Simulation summary

crystal; symmetry; case; method; remark; energy of substitution [eV]
Ca2LaIn9; P4/mmm, tetragonal; Cd replacing In (site 4 of 4), substituted fraction x = 1/18; vdW-DF-C09; doubtful: it includes the strain energy of another functional's geometry; 0.13
LiP; P21/c; Ca substituting for Li (9-fold site), 1 in 32; LDA; doubtful: it includes the strain energy of another functional's geometry; 0.16
Bi2InS4I; C2/m, monoclinic; Cl replacing S (next to 1 Bi and 2 In), substituted fraction x = 1/24; HSE06; doubtful: it includes the strain energy of another functional's geometry; 0.41
TaSn2S2Se4; P3m1, trigonal; N replacing S (next to 3 Ta), substituted fraction x = 1/8; mBEEF; doubtful: it includes the strain energy of another functional's geometry; 0.29